First-principles data

HSE06 on r2SCAN+rVV10 geometries predicts that a substrate-free ZrO2 film 8 cation layers thick, cut parallel to the (100) plane of the antipolar Pbca crystal (indices defined for lattice constants 10.1, 5.3, 5.1 Å, nothing adsorbed) (remark: not checked against measurements) has a surface energy γ (mean of both faces) of 1.75 J/m2, a total energy relative to the bulk m-phase (P21/c) of 420.7 meV per cation, a polymorph energy of the bulk from which the slab was cut, measured from the monoclinic (P21/c) bulk of 55.1 meV per cation and an absolute vacuum-level difference between the two surfaces of 0.00 eV.

r2SCAN on r2SCAN+rVV10 geometries predicts that a free-standing (101) film of 5 cation layers cut from tetragonal (P42/nmc) Hf0.5Zr0.5O2 (indexed on a 3.6 × 3.6 × 5.2 Å cell, Hf and Zr in alternate planes, at +1.5% biaxial strain, bare) (remark: not checked against measurements; it may have no barrier to the lower form; only metastable) has a surface energy γ (mean of both faces, relative to the equally strained crystal) of 1.34 J/m2, an E − E_bulk(monoclinic P21/c, unstrained) of 507.4 meV per cation and a ΔE_vac (P+ surface minus P− surface) of -0.07 eV.

HSE06 on r2SCAN+rVV10 geometries predicts that a free-standing (100) film of 6 cation layers cut from polar orthorhombic (Pca21) HfO2 (polar axis c, with 1 × (O added as a peroxide) on each face per 25 Å² cell) (remark: not checked against measurements) has a surface energy γ (mean of both faces, relative to the crystal and free O2 at 0 K) of 1.70 J/m2, a total energy referenced to the bulk monoclinic (P21/c) crystal and isolated O2 molecules at T = 0 K of 519.3 meV per cation, a polymorph energy of the bulk from which the slab was cut, measured from the monoclinic (P21/c) bulk of 72.4 meV per cation, a ΔE_rxn for bare film + O2 → surface peroxide, per O added (negative if exothermic) of 0.277 eV, an absolute vacuum-level difference between the two surfaces of 0.00 eV and a Δ(E_vac − E_VBM) relative to the bare film (bulk VBM, mean of the two faces) of -0.20 eV.